{"compound": "Ca2ZrTiSi2O10", "space_group": "P-1", "method": "DFT (r2SCAN)", "one-dimensional r.m.s. amplitude of vibration of calcium atoms at 0 K [Å]": 0.053, "one-dimensional r.m.s. amplitude of vibration of zirconium atoms at 0 K [Å]": 0.034, "one-dimensional r.m.s. amplitude of vibration of titanium atoms at 0 K [Å]": 0.039, "one-dimensional r.m.s. amplitude of vibration of silicon atoms at 0 K [Å]": 0.040, "one-dimensional r.m.s. amplitude of vibration of oxygen atoms at 0 K [Å]": 0.056}
{"compound": "Pt₅InAs", "space_group": "#123", "method": "r2SCAN + SOC", "remark": "The undoped crystal's own electrons and holes change the coefficient by 10 μV/K or more up to 10²⁰ per cm³ at 300 K, up to 10²¹ at 600 K and up to 10²¹ at 900 K, and the second set's often at heavier doping and lower temperature too. Those values, of which some even have their sign reversed, hang on the overlap, and on giving electrons and holes the same relaxation time. r2SCAN can close a real gap. HSE06 gives these bands no gap", "Seebeck coefficient S of the undoped material at 300 K [μV/K]": -3, "Seebeck coefficient S of the undoped material at 600 K [μV/K]": -5, "Seebeck coefficient S of the undoped material at 900 K [μV/K]": -9}
{"compound": "Al2GeTe", "space_group": "I-42d", "method": "r2SCAN+rVV10", "one-dimensional r.m.s. amplitude of vibration of aluminum atoms at 0 K [Å]": 0.056, "one-dimensional r.m.s. amplitude of vibration of germanium atoms at 0 K [Å]": 0.044, "one-dimensional r.m.s. amplitude of vibration of tellurium atoms at 0 K [Å]": 0.039}
{"compound": "Au₃NbTe₂Se₂", "space_group": "#35", "system": "p-type transport", "method": "r2SCAN + SOC", "remark": "The undoped crystal's own electrons and holes change the coefficient by 10 μV/K or more up to 10¹⁸ per cm³ at 900 K, and the second set's often at heavier doping and lower temperature too. Those values hang on the gap, and on giving electrons and holes the same relaxation time. r2SCAN usually makes a gap too narrow. HSE06 gives these bands a gap of 1.46 eV", "Seebeck coefficient at 600 K and a carrier concentration of 1e+18 cm⁻³ [μV/K]": 493, "Seebeck coefficient at 600 K and a carrier concentration of 1e+19 cm⁻³ [μV/K]": 303, "Seebeck coefficient at 600 K and a carrier concentration of 1e+20 cm⁻³ [μV/K]": 164, "Seebeck coefficient at 600 K and a carrier concentration of 1e+21 cm⁻³ [μV/K]": 89}